Computed values

The (110) facet of galena (PbS) (slab thickness = 6.3 Å) was studied in LDA, where its work function equals 4.41 eV. When PbS (Fm-3m) is measured, the work function is 4.8 eV.
Se substituting for As in a sheet of In2AsBi (25% Se substitution) was studied in PBEsol (remark: doubtful), where its work function equals 4.08 eV.